DFT results

Calculations on HfRbCsF6 (P3m1) with PBE yield an average high-frequency dielectric constant of 2.166, a directionally averaged long-wavelength refractive index of 1.472 and an optical anisotropy Δn (ne − no) of -0.018.